DFT results

r2SCAN predicts that Ta<sub>3</sub>AlB<sub>8</sub> [No. 191] has a mean surface energy of the equilibrium morphology of 1.60 J/m2, a fractional area of the dominant set of symmetry-equivalent faces on the Wulff polyhedron of 58 %, a particle flatness (Wulff model) of 1.078, an elongation of the crystal's equilibrium form of 1, an equilibrium morphology sphericity of 0.91 and a formation energy of a 5-nanometer particle of -0.376 eV per atom.

r2SCAN gives Sr<sub>2</sub>BiO<sub>4</sub> [No. 55] an E<sub>f</sub> of -2.25 eV per atom.

r2SCAN+U gives CdNi2TeO6 [R3] an E<sub>f</sub> of -1.30 eV per atom.

r2SCAN+U+rVV10 predicts that Cu<sub>8</sub>V<sub>7</sub>WO<sub>32</sub> [No. 1] has a bulk elastic modulus of 94 GPa.